At the transition-state theory on r2SCAN+rVV10 level, the reaction Hf(NMe2)4 → C8H23HfN4* + H* (by C-H scission; Hf(NMe2)4 = tetrakis(dimethylamido)hafnium) at a full inhibitor layer of chlorotrimethylsilane (bound by SiMe3Cl → SiC3H8Cl* + ½ H2; 1.9 per nm²), less one molecule per cell, on bare Ru(0001) (1.57 nm² cell, gas at 10 Pa) (remark: not checked against measurements; the inhibitors move aside, over an unknown barrier; the reference layer relaxed to a lower form; with estimated vibrations) shows a log10 of the site-normalized net reaction rate in s⁻¹ at 150 °C, with competing channels neglected of 4.1, a log10 of the site-normalized net reaction rate in s⁻¹ at 250 °C, with competing channels neglected of 4.1 and a log10 of the site-normalized net reaction rate in s⁻¹ at 350 °C, with competing channels neglected of 4.0.
According to transition-state theory on optB88-vdW//r2SCAN+rVV10, the reaction [C6H13S]* + Ru(tmm)(CO)3 → [C6H13S]Ru(tmm)(CO)2* + CO (Ru(tmm)(CO)3 = tricarbonyl(trimethylenemethane)ruthenium) at a full inhibitor layer of hexanethiol (bound by HexSH → C6H13S* + ½ H2; 6.1 per nm²), less one molecule per cell, on pristine Cu(111) (cell footprint 1.48 nm², gas pressure set to 10 Pa) (remark: not checked against measurements; a structure isn't fully relaxed; from a constrained structure, not a true saddle; the final products' energy is unknown; with estimated vibrations) has a log10 of the site-normalized net reaction rate in s⁻¹ at 150 °C, with competing channels neglected of -33.8, a log10 of the site-normalized net reaction rate in s⁻¹ at 250 °C, with competing channels neglected of -27.5 and a log10 of the site-normalized net reaction rate in s⁻¹ at 350 °C, with competing channels neglected of -23.1.
According to transition-state theory on HSE06-D3(BJ)//r2SCAN+rVV10, the reaction MoCl4* + H2 → MoHCl3* + HCl on amorphous TiO2 with an OH density of 4.1 per nm², holding the product of O-H* + MoCl5 → O-MoCl4* + HCl (cell footprint 1.46 nm², gas pressure set to 10 Pa) (remark: not checked against measurements; one patch of a glass that a learned potential made) has a log10 of the site-normalized net reaction rate in s⁻¹ at 150 °C, with competing channels neglected of -10.9, a log10 of the site-normalized net reaction rate in s⁻¹ at 250 °C, with competing channels neglected of -7.7, a log10 of the site-normalized net reaction rate in s⁻¹ at 350 °C, with competing channels neglected of -5.7 and a log10 of the site-normalized net reaction rate in s⁻¹ at 450 °C, with competing channels neglected of -4.2.
At the transition-state theory on rev-vdW-DF2//r2SCAN+rVV10 level, the reaction O-[C5H13O2Si]* + MoOCl4 → O-MoCl4(O[C5H13O2Si])* at a full inhibitor layer of trimethoxy(propyl)silane (bound by Si(nPr)(OMe)3 + H* → SiC5H13O2* + CH4O; 2.8 per nm²), less one molecule per cell, on amorphous SiO2 with 4.1×10¹⁴ OH/cm² (cell footprint 1.45 nm², gas pressure set to 10 Pa) (remark: not checked against measurements; an unconfirmed saddle; one patch of a glass that a learned potential made; the product can fall back, so it assumes a further step that takes 1 s; the slab has a lower form; with estimated vibrations) shows a log10 of the site-normalized net reaction rate in s⁻¹ at 250 °C, with competing channels neglected of -17.1, a log10 of the site-normalized net reaction rate in s⁻¹ at 400 °C, with competing channels neglected of -14.5 and a log10 of the site-normalized net reaction rate in s⁻¹ at 550 °C, with competing channels neglected of -14.4.